Computed values

Crystal	Space group	Case	Method	Remark	Result
In-Ga-Zn oxide (amorphous, 5:1:3 metal atomic ratio)	-	O atom (bonded to 1 In and 2 Zn; to 2 In and 2 Zn without the defect; 2.87 Å from the defect) at interstitial H (charge -1; as H on metal; nearest metals Zn at 1.7 Å, Ga at 1.7 Å, Zn at 2.8 Å, Zn at 2.9 Å and Ga at 3.1 Å)	DFT (r2SCAN)	such values missed their lab check; a learned potential made the glass; usually not the lowest form at this charge; includes a lasting rearrangement of the glass	¹⁷O QCC (C_Q) 4.27 MHz; quadrupolar asymmetry 0.84
disordered RuO2 layer on Ru(0001), with 3.8 OH per nm² (a model of ruthenium's native oxide)	-	reaction HfCl4 → HfCl3* + Cl*, 1.57 nm² surface unit cell	RPBE//r²SCAN+rVV10	r2SCAN+rVV10 missed its lab check on barriers; from a constrained structure, not a true saddle; includes a change of the surface's moments; its electronic state is in doubt; one patch of a glass that a learned potential made	energy barrier with respect to the adsorbed state 0.32 eV
polar orthorhombic (Pca21) Hf0.5Zr0.5O2 with Y on 6.25% of the cation sites and compensating vacancies on 1.56% of the O sites	-	(111) film at -2% biaxial strain, one quasi-random Hf15Zr15Y2O63 cell, uniform polarization reversal with oxygen crossing the cation planes, through Pbcm	r²SCAN+rVV10	this method missed its lab check; real films switch at far lower fields	intrinsic switching field from the maximum slope of the energy path, forward 15.6 MV/cm; backward intrinsic coercive field (maximum-slope estimate from the switching path) 14.5 MV/cm
TaAs	#109	freestanding [100]-oriented nanowire, 1.64 nm in diameter,, longitudinal transport at 300 K, one 42-atom Ta21As21 unit per period	PBEsol on rescaled r²SCAN geometries	not checked against measurements; partly reconstructed from the ideal cut; functionals differ widely on its moments; its moments gain little, and may vanish with more k-points; the k-mesh may miscount a channel	G_ball (ΔEF = -0.2 eV) 4.89 G₀; G_ball (ΔEF = -0.1 eV) 4.37 G₀; G_ball (ΔEF = +0.1 eV) 4.46 G₀; G_ball (ΔEF = +0.2 eV) 4.64 G₀
otherwise clean Si(001)-2×1, calculated in a cell of four dimers	-	reaction H* + H* → H2(g) (recombinative desorption) at the two atoms of one dimer (Si-H and Si-H), 1.18 nm² cell	r²SCAN+rVV10	-	zero-point energy correction to the activation energy -0.10 eV; ZPE contribution to the reaction energy, taken to the separated products -0.16 eV
electron-attachment-induced fragmentation of gaseous Ir(OH) into OH⁻ and a neutral iridium atom	-	-	PBE0-D3(BJ)//ωB97X-D3(BJ)	not checked against measurements	thermochemical threshold at 0 K 1.64 eV
vapor-phase conversion of HfCl4 and AlH3 into HfHCl3 and AlH2Cl by exchange of ligands	-	-	collision-limit rate theory on r²SCAN-D4//ωB97X-D3(BJ)	not checked against measurements; no saddle was found, and the real rate may be far lower	log10 of an upper limit on the rate constant (cm³ molecule⁻¹ s⁻¹) at 100 °C in the high-pressure limit -13.3; log10 of an upper limit on the rate constant (cm³ molecule⁻¹ s⁻¹) at 200 °C in the high-pressure limit -12.1; log10 of an upper limit on the rate constant (cm³ molecule⁻¹ s⁻¹) at 300 °C in the high-pressure limit -11.4; log10 of an upper limit on the rate constant (cm³ molecule⁻¹ s⁻¹) at 400 °C in the high-pressure limit -10.8
vapor-phase H2 addition to MoO2F2 producing Mo(OH)2F2	-	-	PW6B95-D3(BJ)//ωB97X-D3(BJ)	not checked against measurements	ΔH_rxn at 298 K 47.0 kJ mol⁻¹
amorphous In-Ga-Zn oxide (In:Ga:Zn = 1:2:1)	-	O atom (neighbours Ga at 1.85 Å (which has 4 O), Ga at 1.99 Å (5 O), In at 2.24 Å (6 O), In at 2.47 Å (6 O); 2.54 Å from the defect) at an O vacancy (charge +2; the missing O was bonded to 1 In and 2 Ga; nearest metals Ga at 2.1 Å, In at 2.4 Å, Ga at 2.5 Å, Ga at 3.2 Å and Ga at 3.4 Å)	HSE06 on r²SCAN geometries	such values missed their lab check; a learned potential made the glass	¹⁷O QCC (C_Q) 3.87 MHz; quadrupolar asymmetry 0.47
1T-HfS2	-	interstitial Zn atom (Zn(i))	r²SCAN+rVV10	-	Bader charge on Zn for defect charge state q = +2 1.08 e
Mo	#229	uniaxial strain εzz, z ⊥ (110), εxx = εyy = εxy = 0	DFT (PBEsol)	not checked against measurements; in r2SCAN an instability sets in before the peak	σ_ideal (uniaxial strain, first true-stress peak) 46.8 GPa; engineering strain at the peak of the tensile stress–strain curve 27 %
amorphous HfO2 surface bearing 6.7 OH groups per nm²	-	reaction O-H* + HfCp2Cl2 → O-Hf(C5H5)2Cl* + HCl (HfCp2Cl2 = dichlorobis(cyclopentadienyl)hafnium), 1.19 nm² supercell, gas pressure 10 Pa	transition-state theory on rev-vdW-DF2//r²SCAN+rVV10	this method missed its lab check on sticking probabilities; one patch of a glass that a learned potential made	Arrhenius activation energy of the surface reaction starting from the adsorbed state at 250 °C 0.74 eV; log10 of the forward rate constant from the adsorbed state (s⁻¹) at 250 °C 6.3; log10 of the reverse rate constant in s⁻¹ at 250 °C 11.1; log10 of the reactive sticking probability at 250 °C -1.3
the gas-phase ion-pair formation e⁻ + GeFI → GeF⁺ + I⁻ + e⁻	-	-	ωB97M-V//ωB97X-D3(BJ)	not checked against measurements	thermochemical threshold at 0 K 7.27 eV
ZnTe	#216	glide on (111) with slip vector 1/6[11-2], glide set, free-hole concentration of 10×10²⁰ cm⁻³	DFT (r2SCAN)	-	slip vector magnitude 2.496 angstrom
cubic diamond (C)	-	substitutional Zr atom (Zr(C))	r²SCAN with HSE06 band edges	less sure for a partly filled d or f shell; the host's gap may be too narrow	ε(+1/0) − Ev 0.69 eV; donor ionization energy (+1/0) 4.61 eV
amorphous SiOCN with 11% H (modelled as Si40O40N18C10H14)	-	one HF molecule, at one cell's lowest site, centred 1.73 Å from the nearest atom of the undisturbed glass, closest contact H to N 1.68 Å	r²SCAN on r²SCAN+rVV10 geometries	not checked against measurements; the glass is a bond-switching model; for the intact gas, which may also react with the glass	E_sol (vs. free gas, < 0 if bound) -0.51 eV